Calculated properties

crystal, space group, theory, V/N [Å³/atom]
orthorhombic Na₅PS₄I₂, No. 38, r2SCAN+rVV10, 27